transition-state theory on HSE06-D3(BJ)//r2SCAN+rVV10 run on wurtzite CoO(0001) with 5.7 bridging OH per nm² (a model of cobalt's native oxide), reaction O-[C6H11]* + MoCl5 → O-MoCl4* + [C6H11]Cl* at a full inhibitor layer of 3-hexyne (bound by hexyne + H* → C6H11*; 2.8 per nm²), 1.40 nm² cell, gas at 10 Pa (remark: not checked against measurements; a higher saddle may lie on the way; a product has no bond to the surface, and might desorb; a surface atom is drawn up, over an unknown barrier; an unconfirmed saddle; its electronic state is in doubt; other bonds change too; the adsorbed precursor is ionized, so this holds only at about one per cell; with estimated vibrations) finished: log₁₀ of the net reaction rate per surface site (s⁻¹) at 250 °C, side reactions ignored = -17.6, log₁₀ of the net reaction rate per surface site (s⁻¹) at 400 °C, side reactions ignored = -13.8, log₁₀ of the net reaction rate per surface site (s⁻¹) at 550 °C, side reactions ignored = -11.4
transition-state theory on r2SCAN+rVV10 run on TiN(111), with a full layer of O in the places of the next N, and H on one O in three, reaction O-H* + Ru(tmm)(CO)3 → O-Ru(CO)3(tmm·H)* (Ru(tmm)(CO)3 = tricarbonyl(trimethylenemethane)ruthenium) at a full inhibitor layer of 3-hexyne (bound by hexyne + H* → C6H11*; 3.1 per nm²), less one molecule per cell,, 1.62 nm² cell, gas at 10 Pa (remark: not checked against measurements; from a constrained structure, not a true saddle; the final products' energy is unknown; with estimated vibrations) finished: log₁₀ of the net reaction rate per surface site (s⁻¹) at 150 °C, side reactions ignored = -32.1, log₁₀ of the net reaction rate per surface site (s⁻¹) at 250 °C, side reactions ignored = -26.1, log₁₀ of the net reaction rate per surface site (s⁻¹) at 350 °C, side reactions ignored = -21.9